We ran rev-vdW-DF2 on the band of the Si-Se stretch of SeH bonded to Si (mixed with the motion of the slab's own bonds; one mode per cell) at the reacting site after the step H2Se(g) → SeH* + H* (at the two atoms of one dimer (bare Si and bare Si)) on (001) face of silicon (2×1 structure, rest of the surface covered with Cl) (cell area 2.4 nm²) (remark: the product may have lower forms) and found that its mean length of the stretching bonds is 2.303 Å.
When the band of the O-H stretch of weakly hydrogen-bonded OH bonded to Si (the lower in wavenumber of 2 such; one mode per cell) at the reacting site before the step O-HfCl3* + N2H4 → O-HfCl2(NHNH2)* + HCl (earlier: HfCl4 binds at O-H and loses Cl as HCl) on alpha-cristobalite SiO<sub>2</sub> (101) surface carrying 4.9 × 10¹⁴ single silanols/cm² (cell area 1.6 nm²) is calculated with PBEsol, the mean length of the stretching bonds is 0.985 Å.